First-principles data

- ferroelectric orthorhombic hafnium(IV) oxide, W dopant on a Hf site, total magnetic moment 3 μB for q = -1 and 2 μB for q = -2: DD-r²SCAN + one-dimensional multiphonon theory with HSE06 coupling (remark: one charge is never the lowest (negative U); from an extrapolated curve; such values missed their lab check badly, and real capture can be far faster) electron capture cross-section σ_n at 300 K via direct multiphonon emission, defect charge q = -1 before capture 2.2e-16 cm²